Simulation summary

We ran PBE+D3 on AlN [P-6m2] and found that its energy difference ΔE with respect to the wurtzite phase is 802.0 meV per atom.